According to HSE, Ag3Cd2HgP3S12 (space group C2) has an E_mix (ref. AgHgPS4 and AgCdPS4, both I-4) of -0.036 meV/atom.